r2SCAN gives a S_{N} center in cubic Ta2ZnN4 [Fd-3m] (substituted fraction x = 1/32) an a-axis lattice constant of 8.775 angstrom, an average bond length at the dopant site (4 nearest neighbors) of 2.425 angstrom and a change in average atomic volume of 1.630 %.

r2SCAN+SOC gives a (10-10)-oriented hexagonal ZnCuHf surface [P-62m] (11.7 Å thick) a work function φ of 4.0 eV.

HISS predicts that a neutral Te_{Cd} center (site 3 of 5) in monoclinic ordered CdS0.2Te0.8 [Cm] (30-atom supercell) has a computed maximum bandgap in the neighbourhood of the Fermi energy of 1.637 eV and a computed energy gap between occupied and unoccupied states of 1.637 eV.

HISS gives a neutral C interstitial in Y3PtGa3Sn2 [P31m] (27-atom cell) a density of states within about 0.4 eV of the Fermi energy of 0.326 states/eV per atom.

r2SCAN predicts that a (1 0 0)-oriented orthorhombic Ni2La2Ca surface [Cmmm] (8.3 Å thick) has a density of states within about 0.2 eV of the Fermi energy of 0.943 states/eV per atom.

HISS gives NbW5Mo2 [C2/m] a density of states within about 0.4 eV of the Fermi energy of 0.302 states/eV per atom.

HSE06 gives a (0 0 1)-oriented cubic Pt12W surface [Im-3] (7.4 Å thick) a work function φ of 5.6 eV.

PBEsol+DMFT gives tetragonal ZnNbSc2 [P4/mmm] a computed electronic band gap of 0.0 eV.